Calculations on rhombohedral TaMoCSi (#160) with r²SCAN yield a calculated band gap of 0.00 eV.
Calculations on trigonal Pb₂SbBr (#156) (-0.75% biaxial strain in the (0001) plane) with PBE0@PBE yield a calculated band gap of 1.17 eV.
With SCAN, we obtain for HgInAl (F-43m) a calculated band gap of 0.00 eV.
Calculations on ZrTiPd2Sn2 (P-4m2) (at 4 GPa) with HSE yield a calculated band gap of 0.78 eV.
Calculations on tetragonal AgCuSe (copper silver selenide) (#129) (+1.5% uniaxial strain along [110]) with GGA-PBE yield a calculated band gap of 0.00 eV.
With r²SCAN, we obtain for orthorhombic IrMoO₅ (#38) (+2.4% biaxial strain in the (001) plane) a calculated band gap of 0.00 eV.
Calculations on trigonal GeC₅ (#156) (+2.4% biaxial strain in the (0001) plane, other dimensions held) with GW (G0W0 from PBE) yield a calculated band gap of 2.13 eV.
With HSE06@PBE, we obtain for cubic RbKCd₂F₆ (#225) (on the lattice of RbKZn2F6) a calculated band gap of 5.10 eV.
Calculations on cubic ZnO (zinc oxide) (#216) with LDA+U yield a calculated band gap of 1.10 eV. In the lab, it shows a band gap of 3.27 eV (zinc blende).
Calculations on trigonal Sb₄GaAlAs₆ (#156) with HSE03 yield a calculated band gap of 0.00 eV.
With HSEsol, we obtain for trigonal Mg₆SeTe₅ (#156) (+3.6% shear strain between [1-100] and [0001]) a calculated band gap of 2.69 eV.
Calculations on tetragonal TiO₂ (titanium dioxide) (#137) with LDA yield a calculated band gap of 2.32 eV. As measured, TiO2 (phase not stated) has a band gap of 3.0 eV (bulk).
With GGA-PBEsol, we obtain for tetragonal La₂MnTiO₆ (#123) a calculated band gap of 0.00 eV.
Calculations on hexagonal MgCuO₂ (#187) (-1% biaxial strain in the (0001) plane) with LDA yield a calculated band gap of 0.00 eV.
With LDA, we obtain for orthorhombic Sn₂WMoS₈ (#25) (+3% uniaxial strain along [100], other dimensions held) a calculated band gap of 0.00 eV.
With GGA-PBEsol, we obtain for orthorhombic WMoO₆ (#25) (+1.5% uniaxial strain along [001]) a calculated band gap of 0.20 eV.
Calculations on orthorhombic Ag₂CuAl (#25) with PBE+SOC yield a calculated band gap of 0.00 eV.
Calculations on TiNiSi2 (P4/mmm) (+0.8% uniaxial strain along [001]) with rSCAN yield a calculated band gap of 0.00 eV.
Calculations on 2H-SiGe with B3LYP yield a calculated band gap of 1.58 eV. In experiments on Si0.5Ge0.5 (alloy, amorphous), the optical gap is 1.45 eV (film, hydrogenated a-Si,Ge:H, about 50 at.% Ge, glow discharge, Tauc plot).
Calculations on Cu3Co3Ni4 (P4mm) with GGA-PBE yield a calculated band gap of 0.00 eV.
With GGA-PBE, we obtain for InAl2Sb3 (I-4m2) a calculated band gap of 0.82 eV.
Calculations on orthorhombic ZnSiO₃ (zinc metasilicate) (#44) with GGA-PBEsol yield a calculated band gap of 2.51 eV.
With rev-vdW-DF2, we obtain for an isolated sheet of GeSb₂S₄ (-0.5% biaxial strain in its plane) a calculated band gap of 0.15 eV.
Calculations on hexagonal Sr₅Bi₃ (#193) with revPBE+D3(BJ) yield a calculated band gap of 0.00 eV.